Crystal	Space group	System	Method	Remark	Result
tetragonal Sc₂NbAlC (scandium niobium aluminum carbide)	P4/mmm	-	MACE-MPA-0 (machine-learned potential)	-	formation energy -0.50 eV atom⁻¹
tetragonal SrAuIn₂Ge (strontium gold indium germanide)	I4mm	-	PET-MAD-S 1.6 (machine-learned potential)	without LO-TO splitting	highest Γ-point phonon frequency 207 1/cm
cubic intermetallic HfZrPd₄	F-43m	-	TM	-	formation energy -0.48 eV atom⁻¹
rhombohedral Sc₂LiCuO₄ (scandium lithium copper oxide)	R-3m	1:1 superlattice	DFT-LDA	doubtful: it includes the strain energy of another functional's geometry	formation energy -2.97 eV atom⁻¹
trigonal TaNb₂N₃ (tantalum niobium nitride)	P31m	-	r²SCAN	-	formation energy -0.90 eV atom⁻¹
RuPtGa2	Fm-3m	-	TM	-	density of states within about 0.2 eV of the Fermi energy 0.390 states/eV per atom
trigonal intermetallic Ta₅Cr	P-3m1	-	GGA-PBEsol	without LO-TO splitting	highest Γ-point phonon frequency 211 1/cm
tetragonal K₂CdSnO₄ (potassium cadmium tin oxide)	I-4	-	r²SCAN	-	static ε_r 10.6
cubic intermetallic MgLaScCd	F-43m	-	r²SCAN	-	density of states within about 0.2 eV of the Fermi energy 1.122 states/eV per atom; average Fermi velocity 2.671 10⁵ m/s
monoclinic Sr₄CdCuP₂As₂	Pm	-	GGA-PBEsol	-	frequency of the lowest Γ-point optical mode (negative values denote imaginary frequencies) 43.42 1/cm
ZnCu3O4	Pmm2	-	r2SCAN+rVV10	-	crystallographic density D_x 6.326 g/cc; ⟨d_NN⟩ 1.930 angstrom; a 3.927 angstrom; lattice parameter b 6.664 angstrom; c-axis lattice parameter 3.210 angstrom; mean bond length between the Cu site and its 4 nearest neighbours 1.954 angstrom
monoclinic Cs₂Na₃LiAsP	Pm	-	SG4	-	m_e* 0.12 m_0
PbGeSi6	Amm2	-	HSE12s	doubtful: the gap is so narrow that the bands may be crossed or inverted	calculated direct band gap 0.469 eV
orthorhombic intermetallic TiAu₄Al	Cmmm	-	r²SCAN	-	calculated band-gap energy 0.00 eV
trigonal Ga₄Sb₃As	P3m1	-	MS2	-	cell volume per atom 27.1 Å³ per atom
trigonal Pb₄SiGe₃	P3m1	-	DFT-LDA	-	density of states within about 0.2 eV of the Fermi energy 0.199 states/eV per atom